First-principles data

When Bi incorporated on the Pd sublattice (Bi_Pd) in palladium silicide in P-62m (energetically preferred site among the inequivalent ones) is calculated with RPBE on r2SCAN geometries (remark: not checked against measurements), the solution energy (against bulk Bi and bulk Pd) is 2.14 eV.

We ran PBEsol on r2SCAN geometries on Os incorporated on the Ru sublattice (Os_Ru) in ruthenium aluminide in Pm-3m (chemical potentials bounded by the elemental phases or spontaneous vacancy formation, competing compounds not considered) (remark: not checked against measurements) and found that its solution energy (Ru-rich, Os from bulk Os) is 0.56 eV and its solution energy (Al-rich, Os from bulk Os) is -0.70 eV.